Computed values

r2SCAN meta-GGA predicts that the Mo-Ru-Co compound MoRuCo [P63/mmc, #194] has a mass density of 10.88 g/cc, a ⟨dNN⟩ of 2.470 angstrom, a lattice constant a of 4.154 angstrom, a c of 5.229 angstrom and a mean bond length between the Mo site and its 11 nearest neighbours of 2.619 angstrom.
r2SCAN meta-GGA gives CsGeSbI6 [P312, #149] a mass density of 3.966 g/cc, a ⟨dNN⟩ of 3.111 angstrom, a lattice constant a of 7.714 angstrom, a c of 8.845 angstrom and a mean bond length between the I site and its 2 nearest neighbours of 3.026 angstrom.
r2SCAN meta-GGA predicts that Ca3Sn2GeF18 [R32] has a mass density of 3.650 g/cc, a ⟨dNN⟩ of 1.961 angstrom, a lattice constant a of 8.977 angstrom, a c of 15.10 angstrom and a mean bond length between the Ca site and its 6 nearest neighbours of 2.272 angstrom.
r2SCAN meta-GGA gives Ti4InP3 (titanium indium phosphide) [P63/mmc, #194] a mass density of 4.915 g/cc, a ⟨dNN⟩ of 2.497 angstrom, a lattice constant a of 3.473 angstrom, a c of 25.82 angstrom and a mean bond length between the P site and its 6 nearest neighbours of 2.455 angstrom.